Simulation summary

Within DFT (r2SCAN), the La-Mg-Ag-In compound La3Mg2Ag3In (Amm2, no. 38) is found to have a permittivity at 633 nm (ε1) of -8.6 and a permittivity at 633 nm (ε2) of 19.
AuGe3Te4 (Imm2, no. 44) was studied in r2SCAN+rVV10, where its permittivity at 633 nm (ε1) equals -25 and its permittivity at 633 nm (ε2) equals 39.